Q: What does PBE0-D3(BJ)//ωB97X-D3(BJ) give for the Br⁻ + GeH3⁺ ion-pair channel of gas-phase GeH3Br under electron impact (remark: not checked against measurements)?
A: The thermochemical threshold energy at 0 K is 8.25 eV.

Task: estimate the r2SCAN-D4//ωB97X-D3(BJ) result for the O⁻ + TiH⁺ ion-pair channel of gas-phase Ti(O)H under electron impact (remark: not checked against measurements).
Answer: thermochemical threshold energy at 0 K 12.40 eV

Task: estimate the ωB97M-V//ωB97X-D3(BJ) result for the gas-phase ion-pair formation e⁻ + Si(nPr)(OMe)2 → Si(OMe)2⁺ + nPr⁻ + e⁻ (remark: not checked against measurements).
Answer: thermochemical threshold energy at 0 K 10.08 eV

Q: What does PBE0-D3(BJ)//ωB97X-D3(BJ) give for the gas-phase dissociative electron attachment e⁻ + ZnEt(NEt2) → ZnEt + NEt2⁻ (remark: not checked against measurements)?
A: The thermochemical threshold energy at 0 K is 2.27 eV.

Q: What does PBE0-D3(BJ)//ωB97X-D3(BJ) give for the gas-phase dissociative electron attachment e⁻ + NHMe → CH3 + NH⁻ (parent molecule: methylaminyl radical) (remark: not checked against measurements)?
A: The thermochemical threshold energy at 0 K is 3.13 eV.

Q: What does B2GP-PLYP-D3(BJ)//ωB97X-D3(BJ) give for the gas-phase dissociative electron attachment e⁻ + Cu(acac)2 → Cu(acac) + acac⁻ (acac: acetylacetonato) (remark: not checked against measurements)?
A: The thermochemical threshold energy at 0 K is -0.18 eV.

Task: estimate the CCSD(T)//ωB97X-D3(BJ) result for the gas-phase dissociative ionization e⁻ + BMe2Br → BMeBr + CH3⁺ + 2 e⁻ (remark: not checked against measurements).
Answer: thermochemical threshold energy at 0 K 14.24 eV

Task: estimate the CCSD(T)//ωB97X-D3(BJ) result for the gas-phase dissociative ionization e⁻ + Si(OH)2(OEt) → Si(OH)2 + OEt⁺ (rearranged) + 2 e⁻ (remark: not checked against measurements).
Answer: thermochemical threshold energy at 0 K 9.17 eV

Task: estimate the r2SCAN-D4//ωB97X-D3(BJ) result for the gas-phase ion-pair formation e⁻ + GaMe2(dmae) → GaMe2⁻ + dmae⁺ (rearranged) + e⁻ (dmae: 2-dimethylaminoethoxo) (remark: not checked against measurements).
Answer: thermochemical threshold energy at 0 K 8.68 eV

Task: estimate the B2GP-PLYP-D3(BJ)//ωB97X-D3(BJ) result for dissociative ionization of gaseous RhF2(OH) by electron impact to give RhF2 + OH⁺ + 2 e⁻ (remark: not checked against measurements).
Answer: thermochemical threshold energy at 0 K 14.94 eV

Task: estimate the ωB97M-V//ωB97X-D3(BJ) result for the gas-phase dissociative electron attachment e⁻ + i-C3F7I → CF3CICF3 + F⁻ (parent molecule: heptafluoro-2-iodopropane) (remark: not checked against measurements).
Answer: thermochemical threshold energy at 0 K 1.12 eV

Task: estimate the PBE0-D3(BJ)//ωB97X-D3(BJ) result for the gas-phase dissociative electron attachment e⁻ + GaH2Me → GaH2⁻ + CH3 (remark: not checked against measurements).
Answer: thermochemical threshold energy at 0 K 2.01 eV

Q: What does B2GP-PLYP-D3(BJ)//ωB97X-D3(BJ) give for the gas-phase electron-impact dissociative ionization e + CF3CF=CH2 → H⁺ + CF3CFCH + 2e (parent molecule: 2,3,3,3-tetrafluoropropene) (remark: this method's mean absolute error is over its lab check's limit)?
A: The thermochemical threshold energy at 0 K is 18.46 eV.

Task: estimate the B2GP-PLYP-D3(BJ)//ωB97X-D3(BJ) result for the gas-phase dissociative electron attachment e⁻ + Ir(allyl)(CO) → Ir(CO) + allyl⁻ (remark: not checked against measurements).
Answer: thermochemical threshold energy at 0 K 2.67 eV

Q: What does PBE0-D3(BJ)//ωB97X-D3(BJ) give for the gas-phase electron-impact dissociative ionization e + C2F5CH=CH2 → F⁺ + CF3CFCHCH2 + 2e (parent molecule: 3,3,4,4,4-pentafluoro-1-butene)?
A: The thermochemical threshold energy at 0 K is 21.62 eV.

Task: estimate the PBE0-D3(BJ)//ωB97X-D3(BJ) result for the gas-phase electron-impact dissociative ionization e + AsS2 → AsS⁺ + S + 2e (remark: not checked against measurements).
Answer: thermochemical threshold energy at 0 K 10.76 eV

Q: What does CCSD(T)//ωB97X-D3(BJ) give for the gas-phase ion-pair formation e⁻ + AsH(OMe) → AsH⁻ + OCH3⁺ (rearranged) + e⁻ (remark: not checked against measurements)?
A: The thermochemical threshold energy at 0 K is 8.91 eV.

Task: estimate the PBE0-D3(BJ)//ωB97X-D3(BJ) result for dissociative electron capture by gaseous AsClBr2 to give AsClBr + Br⁻ (remark: not checked against measurements).
Answer: thermochemical threshold energy at 0 K -0.67 eV

Q: What does B2GP-PLYP-D3(BJ)//ωB97X-D3(BJ) give for electron-impact polar dissociation of ZnF gas to F⁻ + Zn⁺ (remark: not checked against measurements)?
A: The thermochemical threshold energy at 0 K is 8.86 eV.

Q: What does PBE0-D3(BJ)//ωB97X-D3(BJ) give for the gas-phase dissociative ionization e⁻ + SiEt(NMe2) → Si(NMe2) + C2H5⁺ + 2 e⁻ (remark: not checked against measurements)?
A: The thermochemical threshold energy at 0 K is 10.91 eV.

Q: What does PBE0-D3(BJ)//ωB97X-D3(BJ) give for the gas-phase electron-impact dissociative ionization e + C2N2 → NCC⁺ + N + 2e (parent molecule: cyanogen)?
A: The thermochemical threshold energy at 0 K is 19.73 eV.

Task: estimate the PBE0-D3(BJ)//ωB97X-D3(BJ) result for the gas-phase dissociative electron attachment e⁻ + MoO2 → MoO + O⁻ (remark: not checked against measurements).
Answer: thermochemical threshold energy at 0 K 4.79 eV

Task: estimate the CCSD(T)//ωB97X-D3(BJ) result for dissociative ionization of gaseous Ni(CO)2(PH3) by electron impact to give Ni(CO)(PH3) + CO⁺ + 2 e⁻ (remark: not checked against measurements; some of this molecule's thresholds have a large triples correction).
Answer: thermochemical threshold energy at 0 K 15.51 eV

Q: What does r2SCAN-D4//ωB97X-D3(BJ) give for the gas-phase electron-impact dissociative ionization e + TaH2Cl2 → TaH2Cl⁺ + Cl + 2e (remark: not checked against measurements)?
A: The thermochemical threshold energy at 0 K is 12.82 eV.